With RPBE, we obtain for the (110) surface of FeCoSi2 (Fm-3m) an adsorption energy of H by RPBE of 0.04 eV.
Calculations on the (10-10) surface plane of ZrZnIn (P6_3/mmc, hexagonal) (slab: large) with RPBE yield an adsorption energy of H by RPBE of -0.72 eV, an adsorption energy of CO by RPBE of -1.52 eV and an adsorption energy of H less that of CO by RPBE of 0.80 eV.
With RPBE, we obtain for the (10-1) surface plane of K2MgSnO4 (P2/c, monoclinic) (remark: relaxed again to a volume 8% larger than its try's) an adsorption energy of H by RPBE of 0.03 eV.
With RPBE, we obtain for the (010) surface plane of Mn5Ga2N (Cmmm, orthorhombic) (slab: large) an adsorption energy of H by RPBE of -0.16 eV, an adsorption energy of N by RPBE of 1.48 eV and an adsorption energy of H less that of N by RPBE of -1.64 eV.
With RPBE, we obtain for the (010) surface plane of Ni6Ge3Sb (Amm2, orthorhombic) an adsorption energy of H by RPBE of -0.25 eV, an adsorption energy of S by RPBE of -0.86 eV and an adsorption energy of H less that of S by RPBE of 0.62 eV.
With RPBE, we obtain for the (110) surface plane of TaWMnSi6 (I4mm, tetragonal) (slab: large) an adsorption energy of H by RPBE of -0.29 eV.
With RPBE, we obtain for the (001) surface plane of Pt6InGa5 (Pmmn, orthorhombic) an adsorption energy of H by RPBE of -0.10 eV, an adsorption energy of S by RPBE of 0.26 eV and an adsorption energy of H less that of S by RPBE of -0.36 eV.
With RPBE, we obtain for the (151) surface plane of ErRu2H5 (Cmmm, orthorhombic) an adsorption energy of H by RPBE of -0.05 eV.